Calculated properties

Crystal & Symmetry & Case & Theory & Remark & Result \\
\hline
IrSi & Pnma & interstitial Re & PBEsol on r2SCAN geometries & not checked against measurements & heat of solution of Re from bulk rhenium 3.24 eV \\
RhSi & Pnma & Re on the Si site & r2SCAN & not checked against measurements & dissolution energy of Re with elemental bulk Re and Si as reference states 4.27 eV \\
WC & P-6m2 & He bound to the C vacancy, He neighbors: 4 W + 1 C, incl. vacancy formation energy, μ(He) from He(g), μ(C) from elemental C & r2SCAN & not checked against measurements & solution energy E$_{sol}$ excluding zero-point energy 6.50 eV; solution energy E$_{sol}$ including zero-point energy 6.59 eV \\
added Zn atom in a-SiOCN (11% H) & - & charge 0 e, most stable site in each amorphous cell, cell-averaged & DD-PBE0 on r2SCAN geometries & not checked against measurements; the glass is a bond-switching model & solution energy relative to a free Zn atom -0.77 eV \\
Ta4N5 & I4/m & interstitial Na & PBEsol on r2SCAN geometries & not checked against measurements & heat of solution of Na from bulk sodium 0.51 eV \\
Re & P6$_3$/mmc & C at a vacancy trap site, C adjacent to 5 Re, including the cost of creating the vacancy, diamond as the carbon source & r2SCAN+rVV10 on rescaled r2SCAN geometries & not checked against measurements & solution energy E$_{sol}$ excluding zero-point energy 2.96 eV \\
Ta$_2$N & P-31m & Ir on the Ta site, rich limits from the elemental reference phases or the onset of spontaneous vacancy formation, neglecting secondary compound phases & r2SCAN & not checked against measurements & heat of solution of bulk iridium at the Ta-rich limit 2.67 eV; heat of solution of bulk iridium at the N-rich limit 1.13 eV \\
TaN & P-62m & Ag on the N site, rich limits from the elemental reference phases or the onset of spontaneous vacancy formation, neglecting secondary compound phases & RPBE on r2SCAN geometries & not checked against measurements; may not be converged with the cell's size & heat of solution of bulk silver at the Ta-rich limit 7.52 eV; heat of solution of bulk silver at the N-rich limit 9.48 eV \\
ScAl$_3$ & Pm-3m & Os on the Sc site & PBEsol on r2SCAN geometries & not checked against measurements & dissolution energy of Os with elemental bulk Os and Sc as reference states 2.47 eV \\
Pd$_2$Si & P-62m & In on the Pd site, lowest-energy inequivalent site & r2SCAN & not checked against measurements & dissolution energy of In with elemental bulk In and Pd as reference states 1.21 eV \\
WSi$_2$ & I4/mmm & K on the Si site, rich limits from the elemental reference phases or the onset of spontaneous vacancy formation, neglecting secondary compound phases & PBEsol on r2SCAN geometries & not checked against measurements; may not be converged with the cell's size & heat of solution of bulk potassium at the W-rich limit 6.28 eV; heat of solution of bulk potassium at the Si-rich limit 6.95 eV \\
ZrN & Fm-3m & In on the N site, rich limits from the elemental reference phases or the onset of spontaneous vacancy formation, neglecting secondary compound phases & RPBE on r2SCAN geometries & not checked against measurements & heat of solution of bulk indium at the Zr-rich limit 6.98 eV; heat of solution of bulk indium at the N-rich limit 8.95 eV \\